DFT results

| Compound | System | Theory | Remark | Result |
|---|---|---|---|---|
| amorphous 1:4:1 indium-gallium-zinc oxide | O atom (bonded to 2 Ga and 2 Zn at 1.86 to 2.29 Å), defect-free, melt-quenched sample 6 | r²SCAN | such values missed their lab check; a learned potential made the glass; the sign means little, as η is near 1 | ¹⁷O quadrupole coupling C_Q (eQV_zz/h) -3.27 MHz; electric field gradient asymmetry parameter 0.93 |
| amorphous Ga-Zn oxide (Ga:Zn = 2:1) | O atom (bonded to 3 Ga; 2.62 Å from the defect) at an O vacancy holding one H (charge -1; as H on metal; the missing O was bonded to 2 Ga and 1 Zn; nearest metals Ga at 1.6 Å, Zn at 1.8 Å, Ga at 3.1 Å, Zn at 3.4 Å and Ga at 3.5 Å) | LAK on r²SCAN geometries | such values missed their lab check; a learned potential made the glass; metals trap two of the electrons | ¹⁷O quadrupole coupling C_Q (eQV_zz/h) 4.23 MHz |
| amorphous indium-zinc oxide (1:2 In:Zn) | O atom (bonded to 1 In and 3 Zn; 3.23 Å from the defect) at an O vacancy holding one H (charge -1; as H on metal; the missing O was bonded to 1 In and 3 Zn; nearest metals Zn at 1.9 Å, Zn at 2.1 Å, In at 2.3 Å, Zn at 2.4 Å and Zn at 2.8 Å) | HSE06 on r²SCAN geometries | such values missed their lab check; a learned potential made the glass; it may ionize in a larger cell; metals trap two of the electrons, and in HSE06 such forms are almost never as stable as charge +1 | ¹⁷O quadrupole coupling C_Q (eQV_zz/h) -2.67 MHz |
| amorphous Ga-Zn oxide (Ga:Zn = 1:5) | O atom (bonded to 4 Zn at 1.93 to 2.08 Å), defect-free, quenched sample 6 | r²SCAN | such values missed their lab check; a learned potential made the glass | ¹⁷O quadrupole coupling C_Q (eQV_zz/h) -1.98 MHz; electric field gradient asymmetry parameter 0.35 |
| amorphous In-Zn oxide (In:Zn = 1:1) | O atom (bonded to 1 In and 3 Zn; 3.43 Å from the defect) at interstitial H (charge +1; as a hydroxyl; nearest metals Zn at 2.5 Å, Zn at 2.5 Å, In at 2.6 Å, Zn at 2.9 Å and Zn at 2.9 Å) | HSE06 on r²SCAN geometries | such values missed their lab check; a learned potential made the glass | ¹⁷O quadrupole coupling C_Q (eQV_zz/h) 3.31 MHz |
| amorphous 5:1:6 indium-gallium-zinc oxide | O atom (bonded to 1 In, 1 Ga and 2 Zn at 1.84 to 2.11 Å), defect-free, melt-quenched sample 5 | r²SCAN | such values missed their lab check; a learned potential made the glass | ¹⁷O quadrupole coupling C_Q (eQV_zz/h) 2.50 MHz; electric field gradient asymmetry parameter 0.23 |
| amorphous 2:1:1 indium-gallium-zinc oxide | O atom (bonded to 1 In and 2 Ga; 3.87 Å from the defect) at an O vacancy with one H 2.3 Å away (charge -1; as H on metal; the missing O was bonded to 1 In, 1 Ga and 1 Zn; the metals nearest to the vacant site are Ga at 1.6 Å, In at 1.8 Å, Zn at 2.6 Å, Zn at 2.9 Å and Ga at 3.4 Å) | HSE06 on r²SCAN geometries | such values missed their lab check; a learned potential made the glass; metals trap two of the electrons, and in HSE06 such forms are almost never as stable as charge +1 | ¹⁷O quadrupole coupling C_Q (eQV_zz/h) 5.19 MHz |
| amorphous indium-zinc oxide (1:5 In:Zn) | O atom (bonded to 1 In and 3 Zn; 3.94 Å from the defect) at an O vacancy holding one H (charge +1; as H on metal; the missing O was bonded to 1 In and 3 Zn; nearest metals Zn at 2.1 Å, Zn at 2.2 Å, Zn at 2.4 Å, In at 2.4 Å and Zn at 3.1 Å) | LAK on r²SCAN geometries | such values missed their lab check; a learned potential made the glass; the sign means little, as η is near 1 | ¹⁷O quadrupole coupling C_Q (eQV_zz/h) 2.63 MHz |